Calculations on YMnCo [Imma] (+2% biaxial strain in the (001) plane) with PBEsol yield an average volume per atom of 15.5 Å3/atom.
With SevenNet-l3i5 (machine-learned potential), we obtain for RuNiSi4 [R-3m] a softest optical mode frequency at q = 0 (negative if unstable) of 65.52 cm^-1.
Calculations on SnGeSi2O8 [Pmmm] (+1% uniaxial strain along [010]) with revPBE+D3(BJ) yield an average volume per atom of 9.5 Å3/atom.
Calculations on GaBNSb [P-6m2] with r2SCAN+D3(BJ) yield a formation enthalpy of 0.60 eV per atom.
Calculations on Si5Sn [P3m1, trigonal] (-2.4% biaxial strain in the (0001) plane) with LDA (remark: without LO-TO splitting) yield a highest Γ-point phonon frequency of 500 cm^-1.
With PBEsol, we obtain for InAl3O6 [R3] a directionally averaged hole effective mass (harmonic mean) of 2.220 m_e.
With PET-OMAD-S (machine-learned potential), we obtain for ZnCdSe2 [P3m1] a bulk modulus of 55 GPa.
Calculations on argutite (GeO2) (at 6 GPa) with PBEsol yield a directionally averaged hole effective mass (harmonic mean) of 1.235 m_e.